DFT-r2SCAN gives BiAl(AsO3)(BO3) (P21) a r2SCAN electronic dielectric constant of 3.40. DFT-r2SCAN predicts that Cs3RbPtTe (Pmn2_1, orthorhombic) has a r2SCAN electronic dielectric constant of 4.60.